{"formula": "In-Ga-Zn oxide (amorphous, 4:1:1 metal atomic ratio)", "case": "O atom (neighbours In at 2.11 Å (which has 5 O), In at 2.12 Å (5 O), In at 2.13 Å (6 O), Zn at 2.15 Å (4 O); 2.58 Å from the defect) at an O vacancy holding one H (charge +1; as H on metal; the missing O was bonded to 3 In and 1 Zn; nearest metals Zn at 1.9 Å, In at 2.1 Å, In at 2.2 Å, In at 2.4 Å and In at 3.6 Å)", "xc": "HSE06 ΔSCF on r2SCAN geometries", "remark": "not checked against measurements; a learned potential made the glass; without the cell's charged background, about 0.2 eV higher per unit of positive charge", "core-level O 1s binding-energy shift (relative to its element's mean in the defect-free film) [eV]": 0.45}
{"formula": "dried non-crystalline SiO₂ with strained, surface-exposed Si and free OH at an areal density of 1.4 nm⁻²", "case": "O atom (bonded to C, and to Si of the surface) of intact adsorbed tBuCOOH, at a coverage of 0.69/nm²", "xc": "PBEsol ΔSCF on r2SCAN+rVV10 geometries", "remark": "not checked against measurements; one small patch, and a learned potential made the glass; the surface is metastable, as it has a lower form; at best metastable, as a reacted form is lower", "core-level O 1s binding-energy shift (relative to O bonded to C in gaseous tBuCOOH) [eV]": 1.81}
{"formula": "amorphous HfO2 on amorphous Al2O3", "case": "O atom (bonded to 3 Hf at 2.03 to 2.24 Å; 1.8 Å from the defect's centre; 2.5 Å into the amorphous HfO2 from the interface) at an O vacancy (charge +1; spin moment 1 μB; 4.1 Å into the amorphous HfO2 from the interface) in a stack", "xc": "r2SCAN ΔSCF on HSE06 geometries", "remark": "atoms' shifts narrowly missed their lab check; one small model of the interface; the mean of any spin-split line; includes a wider rearrangement of the stack", "core-level O 1s binding-energy shift (relative to the mean line inside the amorphous HfO2 without the defect) [eV]": 0.64}
{"formula": "In-Ga-Zn oxide (amorphous, 1:1:2 metal atomic ratio)", "case": "O atom (neighbours Ga at 1.87 Å (which has 4 O), Zn at 1.96 Å (4 O), Zn at 1.99 Å (4 O), Zn at 2.12 Å (4 O); 3.94 Å from the defect) at an O vacancy (charge +2; the missing O was bonded to 2 In and 2 Zn; nearest metals In at 2.0 Å, Zn at 2.4 Å, In at 2.5 Å, Zn at 3.2 Å and Zn at 3.3 Å)", "xc": "HSE06 ΔSCF on r2SCAN geometries", "remark": "not checked against measurements; a learned potential made the glass; includes a lasting rearrangement of the glass; without the cell's charged background, about 0.2 eV higher per unit of positive charge", "core-level O 1s binding-energy shift (relative to its element's mean in the defect-free film) [eV]": 0.87}
{"formula": "Ti₃AlC(001)/m-HfO₂(001)/Ti₃AlC(001) stack", "case": "O atom (bonded to 1 Al at 1.87 Å and 2 Hf at 2.02 to 2.21 Å; 1.7 Å into the monoclinic HfO2(001) from the electrode's outer plane) in a stack", "xc": "PBEsol ΔSCF on r2SCAN geometries", "remark": "atoms' shifts narrowly missed their lab check; one small model of the interface; the stack's own moments are left out; the shift's zero is unsure by a few tenths of an eV", "core-level O 1s binding-energy shift (relative to the mean line 3 to 5.5 Å from the metal in the monoclinic HfO2(001)) [eV]": -0.66, "initial-state part of the O 1s shift (relative to the mean line 3 to 5.5 Å from the metal in the monoclinic HfO2(001)) [eV]": -0.22, "final-state (screening) part of the O 1s shift (relative to the mean line 3 to 5.5 Å from the metal in the monoclinic HfO2(001)) [eV]": -0.44}
{"formula": "Al₂O₃/4H-SiC(0001) interface", "case": "O atom (bonded to 1 Si at 1.67 Å and 2 Al at 1.93 to 2.08 Å; 0.8 Å into the amorphous Al2O3 from the interface at the Si face (0001) of 4H-SiC) in a stack", "xc": "HSE06 ΔSCF", "remark": "atoms' shifts narrowly missed their lab check; one small model of the interface", "core-level O 1s binding-energy shift (relative to the mean line inside the amorphous Al2O3) [eV]": -0.56}
{"formula": "hydroxylated anatase TiO2(001), with 4.7 terminal OH per nm²", "case": "O atom (in ClMoO2; bonded to Mo; accepting an H bond from O) of the adsorbed product of the step O-H* + MoO2Cl2 → O-MoO2Cl* + HCl, coverage 0.78 per nm²", "xc": "HSE06 ΔSCF on r2SCAN+rVV10 geometries", "remark": "not checked against measurements; the real surface's full reconstruction is left out; the product may have lower forms", "core-level O 1s binding-energy shift (relative to O bonded to Mo in gaseous MoO2Cl2) [eV]": -1.31}
{"formula": "Ir(111), with a quarter layer of O in fcc hollows (2×2)", "case": "O atom (in OH; bonded to H, and to Ir of the surface) of reacted EtCOOH (split into C3H5O (on Ir and O) and OH (on Ir)), coverage 0.98 per nm²", "xc": "r2SCAN ΔSCF on r2SCAN+rVV10 geometries", "remark": "not checked against measurements; other products may be lower", "core-level O 1s binding-energy shift (relative to O bonded to H and C in gaseous EtCOOH, after adding the adsorbate-free surface's work function) [eV]": -4.71, "initial-state part of the O 1s shift (relative to O bonded to H and C in gaseous EtCOOH, after adding the adsorbate-free surface's work function) [eV]": -0.51, "final-state (screening) part of the O 1s shift (relative to O bonded to H and C in gaseous EtCOOH, after adding the adsorbate-free surface's work function) [eV]": -4.20}